At the r2SCAN-D4//ωB97X-D3(BJ) level, the pre-reaction complex of the gas-phase oxidative addition RhCl(CO) + Si$_2$H$_6$ → Rh(SiH$_3$)$_2$Cl(CO) (triplet spin state) (remark: not checked against measurements) shows an enthalpy change from the free reactants at 298 K of -81.8 kJ mol⁻¹. According to ωB97M-V//ωB97X-D3(BJ), the product complex of the gas-phase reaction HfCp2Cl2 + SiH(NH2)3 → HfHCpCl2 + Si(NH2)3(cyclo[CHCHCHCHCH]) (singlet; second reactant: a molecular model of a hydride on nitride; surface modeled: silicon nitride) (remark: not checked against measurements) has an enthalpy change from the free reactants at 298 K of 63.2 kJ mol⁻¹. At the PBE0-D3(BJ)//ωB97X-D3(BJ) level, the reactant complex of the gas-phase insertion NbI5 + SiCl2 → Nb(SiCl2I)I4 (singlet) (remark: not checked against measurements) shows an enthalpy change from the free reactants at 298 K of -61.7 kJ mol⁻¹. At the PW6B95-D3(BJ)//ωB97X-D3(BJ) level, the reactant complex of the gas-phase reaction MoCl5 + SiF(OH)(OSiH3)2 → Mo(OSiF(OSiH3)2)Cl4 + HCl (doublet; second reactant: a molecular model of a silanol beside a fluoride; surface modeled: silica) (remark: not checked against measurements) shows an enthalpy change from the free reactants at 298 K of -72.2 kJ mol⁻¹. At the PW6B95-D3(BJ)//ωB97X-D3(BJ) level, an intermediate of the gas-phase oxidative addition Rh(EtCp) + H2 → RhH2(EtCp) (triplet, with both the old and the new bonds) (remark: not checked against measurements) shows an enthalpy change from the free reactants at 298 K of -68.8 kJ mol⁻¹. At the PW6B95-D3(BJ)//ωB97X-D3(BJ) level, the reactant complex of the gas-phase reaction Hf(CH3O)3Cp + B(OH)(OSiH3)2 → Hf(OB(OSiH3)2)(CH3O)3 + CpH (singlet; second reactant: a molecular model of boron's hydroxyl; surface modeled: silica) (remark: not checked against measurements) shows an enthalpy change from the free reactants at 298 K of -74.1 kJ mol⁻¹. According to PW6B95-D3(BJ)//ωB97X-D3(BJ), the prereaction adduct in the vapor-phase silylation MoCl$_4$ + SiH$_4$ → Mo(SiH$_3$)Cl$_3$ + HCl (triplet spin state) (remark: not checked against measurements) has an enthalpy change from the free reactants at 298 K of -9.6 kJ mol⁻¹. According to PBE0-D3(BJ)//ωB97X-D3(BJ), the reactant complex of the gas-phase reaction HN(CH3)2 + Si(O)(OSiH3)2 → Si(OH)(OSiH3)2(N(CH3)2) (singlet; second reactant: a molecular model of a silanone, which is an Si=O; surface modeled: silica) (remark: not checked against measurements) has an enthalpy change from the free reactants at 298 K of -171.0 kJ mol⁻¹.